Computed values

Calculations on Nb substituting for Hf (site 1 of 2) in HfSnS4 (space group P3m1) (1 in 6) with MACE-MPA-0+D3(BJ) (machine-learned potential) yield a ΔE_sub of 2.28 eV.